DFT results

## trigonal GeSiCl (P-3m1)
r²SCAN+rVV10 results
NN Si–Cl separation: 2.06 Å
NN Ge–Si separation: 2.39 Å

## cubic Fr₂KCrCl₆ (Fm-3m)
r²SCAN+U+rVV10 results
NN Cr–Cl separation: 2.36 Å
NN K–Cl separation: 2.96 Å
NN Fr–Cl separation: 3.77 Å

## hexagonal Gd₃Co₁₁B₄ (P6/mmm)
r2SCAN meta-GGA results
NN Co–B separation: 2.04 Å
shortest Co–Co distance: 2.42 Å
NN Gd–Co separation: 2.89 Å

## YMn2AlO2(BO3)2 (Pc)
r²SCAN+U results
NN B–O separation: 1.36 Å
NN Al–O separation: 1.84 Å
NN Mn–O separation: 2.10 Å
NN Y–O separation: 2.17 Å